SiH2F adsorbed on Ru/Si-terminated CsCl-type RuSi(110); rev-vdW-DF2; minimum adsorbate–surface Si–Ru distance: 2.38 Å; minimum adsorbate–surface H–Ru distance: 1.71 Å; F-Si bond length of the adsorbed species: 1.62 Å; longest Si-H bond length in the adsorbate: 1.76 Å